Calculated properties

formula  symmetry  case  method  RI at 589 nm  double refraction for 589 nm light
trigonal HgCa2Br6  P-31m, trigonal  gap: HSE06, wavelength: 589, thickness: 500  PBE with independent particles and HSE06's gap, at 589 nm  2.11  0.018
KICl2  P63/mmc  gap: HSE06, wavelength: 589, thickness: 500  PBE with independent particles and HSE06's gap, at 589 nm  1.84  0.843